gas-phase electron–CoOBr collision process yielding the CoBr⁺ fragment ion, a neutral O atom and 2 free electrons by B2GP-PLYP-D3(BJ)//ωB97X-D3(BJ) (remark: not checked against measurements) -> thermochemical threshold at 0 K 12.93 eV
substitutional Hf on the Se site in freestanding 2H-WSe2 monolayer by r2SCAN+rVV10 (remark: a lower bound, as the guest's own compounds aren't counted; not checked against measurements) -> defect formation energy in the neutral charge state, W-rich limit, hcp Hf reference 2.25 eV, defect formation energy in the neutral charge state, Se-rich limit, hcp Hf reference 3.06 eV
intermediate in the aqueous cleavage of the Zr-N bond of Zr(OH)3-NH2 (a cluster model of the oxidised surface of a nitride of Zr) by HF, 3 further explicit waters, etchant at 1 mol/L, a path on which the metal first binds the new group; at this point: with the bond whole and a new group other than water on the metal by B3LYP-D4/C-PCM -> r(Zr–N_leaving) 2.407 angstrom, new-bond length d(Zr–F) 2.029 angstrom, entering group–reaction centre–leaving group bond angle 82 degrees
NiAl (Pm-3m, #221), Hf_Ni defect by r2SCAN + defect scattering theory (remark: not checked against measurements) -> residual resistivity per atomic percent in the dilute limit 17.5 μΩ cm per at.%